{"compound": "VCu", "space_group": "P4/mmm", "system": "in the VPt lattice", "method": "TM", "density of states within about 0.2 eV of the Fermi level [states/eV per atom]": 1.357, "mean Fermi velocity [10⁵ m/s]": 3.083}
{"compound": "NbFeNiSi2", "space_group": "I-4m2", "method": "DFT (LDA)", "density of states within about 0.2 eV of the Fermi level [states/eV per atom]": 0.590}
{"compound": "ordered Cs0.5Rb0.5VAs2", "space_group": "F-43m", "method": "DFT (LDA)", "density of states within about 0.2 eV of the Fermi level [states/eV per atom]": 0.596}
{"compound": "Y2Sc2Ge2N", "space_group": "I4/mmm", "method": "AM05", "density of states within about 0.2 eV of the Fermi level [states/eV per atom]": 0.795}
{"compound": "TiMo5Si4", "space_group": "P4/mmm", "method": "BEEF-vdW", "density of states within about 0.2 eV of the Fermi level [states/eV per atom]": 0.925}
{"compound": "In3Ga2P3Bi2", "space_group": "R3m", "system": "in the In3Ga2P3Sb2 lattice", "method": "PBEsol+D3(BJ)", "density of states within about 0.2 eV of the Fermi level [states/eV per atom]": 0.150}
{"compound": "V3Zn", "space_group": "Cmmm", "method": "DFT-PBEsol", "density of states within about 0.2 eV of the Fermi level [states/eV per atom]": 1.007, "mean Fermi velocity [10⁵ m/s]": 3.160, "shear modulus (Hill average) [GPa]": 58.77, "Young's modulus (Hill average) [GPa]": 158.4, "Drude plasma energy (mean over directions) [eV]": 5.350, "resistivity times mean free path, ρλ (mean over directions) [10⁻¹⁶ Ω m²]": 7.622}
{"compound": "V7Re", "space_group": "I4/mmm", "method": "OFR2", "density of states within about 0.2 eV of the Fermi level [states/eV per atom]": 1.385}
{"compound": "NbPd2Al", "space_group": "P4/mmm", "method": "v2-sregTM", "density of states within about 0.2 eV of the Fermi level [states/eV per atom]": 0.597, "mean Fermi velocity [10⁵ m/s]": 4.665}
{"compound": "Sc2HfTe4", "space_group": "Cmmm", "system": "+2% biaxial strain in the (001) plane", "method": "WC", "density of states within about 0.2 eV of the Fermi level [states/eV per atom]": 0.642}
{"compound": "Nb4N5", "space_group": "I4/m", "system": "-1.6% isotropic strain within the (001) plane", "method": "DFT (LDA)", "density of states within about 0.2 eV of the Fermi level [states/eV per atom]": 0.203}
{"compound": "LaRu2Al2B", "space_group": "P4/mmm", "method": "DFT-PBEsol", "density of states within about 0.2 eV of the Fermi level [states/eV per atom]": 0.352, "Drude plasma energy (mean over directions) [eV]": 3.000, "Drude plasma energy (in the basal plane) [eV]": 2.672, "Drude plasma energy (along c) [eV]": 3.567, "resistivity times mean free path, ρλ (mean over directions) [10⁻¹⁶ Ω m²]": 24.30, "resistivity times mean free path, ρλ (in the basal plane) [10⁻¹⁶ Ω m²]": 27.77}
{"compound": "ordered Ba0.5Sr0.5", "space_group": "Cmmm", "method": "DFT-r2SCAN", "density of states within about 0.2 eV of the Fermi level [states/eV per atom]": 1.142, "mean Fermi velocity [10⁵ m/s]": 3.179, "Drude plasma energy (mean over directions) [eV]": 2.522, "resistivity times mean free path, ρλ (mean over directions) [10⁻¹⁶ Ω m²]": 30.85}
{"compound": "CrRh", "space_group": "Pmma", "method": "DFT-PBEsol", "density of states within about 0.2 eV of the Fermi level [states/eV per atom]": 0.994, "mean Fermi velocity [10⁵ m/s]": 3.522}
{"compound": "MgCuAl", "space_group": "Imma", "method": "DFT-PBEsol", "density of states within about 0.2 eV of the Fermi level [states/eV per atom]": 0.249, "shear modulus (Hill average) [GPa]": 56.59, "Young's modulus (Hill average) [GPa]": 140.0, "Drude plasma energy (mean over directions) [eV]": 5.457, "resistivity times mean free path, ρλ (mean over directions) [10⁻¹⁶ Ω m²]": 15.68, "Poisson's ratio (Hill average)": 0.237}
{"compound": "SrCa3Zn2", "space_group": "P4mm", "method": "r²SCAN+SOC", "density of states within about 0.2 eV of the Fermi level [states/eV per atom]": 0.778}
{"compound": "ZrNbRe2", "space_group": "P4/mmm", "system": "+1.12% shear, axes [100] and [001]", "method": "DFT-HSE06", "density of states within about 0.2 eV of the Fermi level [states/eV per atom]": 0.478, "mean Fermi velocity [10⁵ m/s]": 6.209, "energy relative to the unstrained cell [meV/atom]": 0.591, "shear stress [GPa]": 0.990}
{"compound": "Ca2MoInN", "space_group": "P4/mmm", "method": "DFT-PBEsol", "density of states within about 0.2 eV of the Fermi level [states/eV per atom]": 0.821, "spin polarisation near the Fermi level [%]": -44.02, "shear modulus (Hill average) [GPa]": 50.00, "Young's modulus (Hill average) [GPa]": 124.1, "elastic constant C11 [GPa]": 139.5, "elastic constant C12 [GPa]": 0.56}
{"compound": "ordered Ga0.75Al0.25P0.5Sb0.5", "space_group": "P3m1", "system": "uniaxial strain ε = +1% along [11-20]", "method": "DFT (LDA)", "density of states within about 0.2 eV of the Fermi level [states/eV per atom]": 0.045}
{"compound": "TaNb2MoP4", "space_group": "Pmm2", "method": "AM05", "density of states within about 0.2 eV of the Fermi level [states/eV per atom]": 0.335}
{"compound": "TaTi2C", "space_group": "P63/mmc", "system": "in the TaMo2C lattice", "method": "DFT-r2SCAN", "density of states within about 0.2 eV of the Fermi level [states/eV per atom]": 0.806}
{"compound": "Ti2Ru", "space_group": "P4/mmm", "method": "r²SCAN+SOC", "density of states within about 0.2 eV of the Fermi level [states/eV per atom]": 0.833}
{"compound": "Sc2WB6", "space_group": "P6/mmm", "method": "DFT-HSE06", "density of states within about 0.2 eV of the Fermi level [states/eV per atom]": 0.085}
{"compound": "MnNiIrPt", "space_group": "Pmmm", "method": "DFT-HSE06", "density of states within about 0.2 eV of the Fermi level [states/eV per atom]": 0.474, "spin polarisation near the Fermi level [%]": 3.40, "largest spin moment on one atom [μB]": 4.223}
{"compound": "Nb2Ta4Mo3", "space_group": "P-3m1", "method": "HISS", "density of states within about 0.2 eV of the Fermi level [states/eV per atom]": 0.767}
{"compound": "CoSn2", "space_group": "I4/mcm", "method": "r²SCAN+rVV10", "density of states within about 0.2 eV of the Fermi level [states/eV per atom]": 0.447}
{"compound": "GaAlNSb", "space_group": "Pmn21", "method": "vdW-DF3-opt2", "density of states within about 0.2 eV of the Fermi level [states/eV per atom]": 0.287}
{"compound": "Mg2NiAg", "space_group": "Fm-3m", "method": "BEEF-vdW", "density of states within about 0.2 eV of the Fermi level [states/eV per atom]": 0.446, "mean Fermi velocity [10⁵ m/s]": 7.862, "shear modulus (Hill average) [GPa]": 28.99, "Young's modulus (Hill average) [GPa]": 76.52, "elastic constant C11 [GPa]": 87.92, "elastic constant C12 [GPa]": 62.25}
{"compound": "CdNbIr2", "space_group": "P4/mmm", "method": "r²SCAN+rVV10", "density of states within about 0.2 eV of the Fermi level [states/eV per atom]": 0.625, "mean Fermi velocity [10⁵ m/s]": 5.796}
{"compound": "CaLaNiCu", "space_group": "Amm2", "system": "-4.5% uniaxial strain along [001], other dimensions held", "method": "TM", "density of states within about 0.2 eV of the Fermi level [states/eV per atom]": 0.750, "mean Fermi velocity [10⁵ m/s]": 3.446}
{"compound": "CoCuAl2", "space_group": "P4/mmm", "system": "in the TiCuAl2 lattice", "method": "DFT (LDA)", "density of states within about 0.2 eV of the Fermi level [states/eV per atom]": 0.702, "mean Fermi velocity [10⁵ m/s]": 4.054, "largest spin moment on one atom [μB]": 0.000}
{"compound": "HfTaNi4Si4", "space_group": "Cmmm", "system": "at 5 GPa", "method": "r²SCAN+rVV10", "density of states within about 0.2 eV of the Fermi level [states/eV per atom]": 0.514}